We ran r2SCAN+rVV10 on Na(110)/4H-structured SiC(11−20) (remark: this method failed its lab check) and found that its work of separation is 1.21 J/m², its work of adhesion (at most twice the metal's surface energy) is 0.53 J/m² and its contact angle is 0 degrees.
When a cubic TiC(100)/trigonal Ag2F(01-11) stack is calculated with r2SCAN+rVV10, the work of separation is 1.93 J/m², the shortest distance across is 2.13 Å and the contact potential is -0.16 eV.
When P63/mmc Al5C3N(0001) on F-43m AlSb(111)B is calculated with r2SCAN+rVV10, the work of separation is 0.94 J/m², the shortest distance across is 2.10 Å and the interface dipole is -1.95 eV.
When an orthorhombic CuTe(001)/rhombohedral AlF3(0001) stack is calculated with r2SCAN+rVV10 (remark: this method failed a lab check: work of separation), the work of separation is 0.12 J/m².
When a hexagonal Ti2AlC(0001)/hexagonal WSe2(0001) stack is calculated with r2SCAN+rVV10 (remark: this method failed a lab check: work of separation), the work of separation is 1.59 J/m².
We ran r2SCAN+rVV10 on Pnnm In4Te3(010) on P213 FeSi(110) and found that its work of separation is 1.14 J/m², its shortest distance across is 2.54 Å and its interface dipole is -0.89 eV.
We ran r2SCAN+rVV10 on a C40 NbGe2(10-10)/cubic NiAl(110) stack and found that its work of separation is 2.76 J/m², its shortest distance across is 2.33 Å and its contact potential is -1.09 eV.
When a monoclinic HfSe3(001)/rhombohedral Th3N4(01-15) stack is calculated with r2SCAN+rVV10, the work of separation is 0.72 J/m², the shortest distance across is 2.99 Å and the interface dipole is 1.86 eV.
We ran r2SCAN+rVV10 on a cubic Laves phase YNi2(111)/trigonal SrGeTeO6(0001) stack (remark: this method failed a lab check: work of separation) and found that its work of separation is 3.90 J/m².
When a trigonal Ag2F(01-11)/trigonal CaMg2Sb2(0001) stack is calculated with r2SCAN+rVV10 (remark: this method failed a lab check: work of separation), the work of separation is 1.43 J/m².
When an orthorhombic Co2Si(100)/cubic C(100) stack is calculated with r2SCAN+rVV10 (remark: this method failed a lab check: work of separation), the work of separation is 4.68 J/m².
When an orthorhombic NiGe(101)/β-Mg2Si(111) stack is calculated with r2SCAN+rVV10 (remark: this method failed a lab check: work of separation), the work of separation is 1.76 J/m².